Calculations on Zr3Bi (P4/mmm) with r2SCAN yield an interband part of Im ε(ω) at a photon energy of 0.5 eV of 65, an interband part of Im ε(ω) at a photon energy of 0.75 eV of 45, an interband part of Im ε(ω) at a photon energy of 1 eV of 30, an interband part of Im ε(ω) at a photon energy of 1.25 eV of 33, an interband part of Im ε(ω) at a photon energy of 1.5 eV of 30 and an interband part of Im ε(ω) at a photon energy of 2 eV of 19.